DFT results

Within r2SCAN, a Si dangling bond (backed by three N) with added Br near the interface of Si3N4 on the polar faces of GaN (1.0 Å into the amorphous Si3N4 from interface 2, the N face, (000-1), of GaN against Si3N4) (remark: one site in one model; the site was built around H, so may be tight; a lower structure may be missing; the defect moves or rebonds away from this site; not checked against measurements) is found to have a passivation energy referenced to molecular Br2 (negative = exothermic, E_F at mid-gap of GaN) of -0.45 eV and a reaction energy for defect + HBr → passivated defect + 1/2 H2 (negative if exothermic), Fermi level at midgap of GaN of 0.08 eV.
a Si dangling bond (backed by three O) with added Br near the interface of SiO2 on Si0.75Ge0.25(001) strained to Si (3.6 Å into the amorphous SiO2 from interface 2) was studied in HSE06 (remark: one site in one model; the site was built around H, so may be tight; a lower structure may be missing; not checked against measurements), where its passivation energy referenced to molecular Br2 (negative = exothermic, E_F at mid-gap of Si0.75Ge0.25) equals -3.06 eV and its reaction energy for defect + HBr → passivated defect + 1/2 H2 (negative if exothermic), Fermi level at midgap of Si0.75Ge0.25 equals -2.51 eV.